First-principles data

With r²SCAN+rVV10, we obtain for a surface Al atom (bonded to 3 N, and to O of the adsorbate; level with the adsorbate-free surface's top heavy atom; one of 2 alike) beside reacted hexafluoroacetylacetone (enol) (split into C5H2F5O2 (on Al and N) and F (on Al)) on bare AlN(10-10) (coverage 1.08 per nm²) (remark: other products may be lower) a shortest bond length Al-N of 1.83 Å, a longest bond length Al-N of 1.95 Å and a bond length Al-O (to the adsorbate) of 1.83 Å.